Simulation summary

NiHfF8 in #12 was studied in HSE06, where its theoretical band gap equals 2.21 eV.